Simulation summary

| Formula | Symmetry | Method | Second-order elastic constant C44 [GPa] |
|---|---|---|---|
| Hf2Mo2C3N | #160 | PET-MAD-S 1.6 (machine-learned potential) | 159.0 |
| MgIn2GeO6 | #187 | MACE-MPA-0 (machine-learned potential) | 70.27 |